{"formula": "Ti₂Li", "sg": "No. 139", "case": "on the lattice of Ti2Ag", "xc": "PBEsol", "lowest optical phonon at the zone centre (negative if imaginary) [cm⁻¹]": 229.8}